1. BaBr2 in Pca21: at 0 K, r2SCAN maximum clamped Pockels coefficient r^S 5.10 pm/V, max. n³r^S 26.9 pm/V, max. n³r^S/ε (ε parallel to the field) 2.99 pm/V
2. hexagonal IrSc₆Te₂ in P6̄2m: DFT-r2SCAN cell volume per atom 22.1 Å³ per atom
3. orthorhombic BeIBr in Pmm2: r2SCAN+rVV10 ρ 4.30 g/cm^3, formation energy ΔE_cp relative to the most competing phases 56 meV atom⁻¹, atomization energy per atom 3.10 eV per atom
4. tetragonal AuNbTi₂ in P4₂/mmc, wavelength: 633, thickness: 10: DFT-r2SCAN minimum plasma frequency over polarization directions 2.83 eV, R at 633 nm 69 %, negative of the ratio of the real to the imaginary part of the permittivity at 633 nm 0.55, CIE L* 84, a* (+ red, − green) 1, b* 6
5. Sr2PdTiO6 in C2/m: DFT-HSE06 calculated minimum direct energy gap 2.37 eV
6. tetragonal Zn₄SbPI₂ in I4̄, gap: G0W0, wavelength: 1550, thickness: 500: r2SCAN+rVV10 with independent particles and G0W0's gap, where absorption reaches 1 per μm absorption onset (α = 1 μm⁻¹) 2.66 eV
7. monoclinic Mo₄O₁₁I₂ in C2: r2SCAN+rVV10 cell volume per atom 17.3 Å³ per atom
8. LiMgPtSb in F-43m: DFT-r2SCAN r2SCAN electron-phonon resistivity at 300 K in the lowest-resistivity direction 41.93 μΩ-cm, maximum-to-minimum directional resistivity ratio from the r²SCAN functional 1, phonon contribution to the resistivity at 77 K (Ziman formula, r2SCAN meta-GGA) 8.16 μΩ-cm, temperature coefficient of the phonon-limited resistivity at 300 K in r2SCAN 0.35 % per K, τ_Drude(300 K) 20.0 fs, Drude plasma frequency calculated with r2SCAN 2.41 eV